With LAK on r²SCAN geometries, we obtain for an O atom (bonded to 1 In, 1 Ga and 1 Zn; 4.00 Å from the defect) at interstitial H (charge -1; as a hydroxyl; nearest metals Zn at 2.4 Å, Zn at 2.4 Å, Ga at 2.7 Å, In at 3.0 Å and Zn at 3.4 Å) in low-density non-crystalline InGaZnO4 (mass density 5.24 g/cm³) (remark: such values missed their lab check; a learned potential made the glass; metals trap two of the electrons, and in HSE06 such forms are almost never as stable as charge +1; includes a lasting rearrangement of the glass) a C_Q(¹⁷O) of 5.51 MHz.

With r²SCAN, we obtain for an O atom (bonded to 1 In, 1 Ga and 1 Zn; 1.64 Å from the defect) at interstitial H (charge +1; as a hydroxyl; nearest metals Ga at 2.4 Å, In at 2.6 Å, In at 2.6 Å, Zn at 2.7 Å and In at 2.8 Å) in a-In–Ga–Zn–O with cation ratio In:Ga:Zn = 3:1:2 (remark: such values missed their lab check; a learned potential made the glass) a C_Q(¹⁷O) of 4.25 MHz and a ηQ of 0.25.